Computed values

Within DFT (PBE), La2YLuO6 (space group P3m1) is found to have an enthalpy of formation of -3.4 eV/atom. Tl2CoGaF7 (space group Imma) was studied in PBE+U, where its enthalpy of formation equals -2.5 eV/atom. Li<sub>3</sub>La intermetallic (space group P4/mmm) was studied in DFT (PBE), where its enthalpy of formation equals 0.3 eV/atom. Within DFT (PBEsol), PdNi3Ti2Si2 (space group Pmm2) is found to have an enthalpy of formation of -0.7 eV/atom. HgZnTe2 (space group P3m1) was studied in DFT (PBEsol), where its enthalpy of formation equals -0.2 eV/atom. CdMnTe<sub>2</sub> (cadmium manganese telluride) (space group R3m) was studied in BLYP (remark: not the ground state; doubtful: it includes the strain energy of another functional's geometry), where its enthalpy of formation equals -0.4 eV/atom. Within DFT (PBE), Hf2SiGe (space group Pmma) is found to have an enthalpy of formation of -0.5 eV/atom. MoGeSi (space group P4mm) was studied in r2SCAN meta-GGA (remark: doubtful: it includes the strain energy of another functional's geometry), where its enthalpy of formation equals -0.3 eV/atom.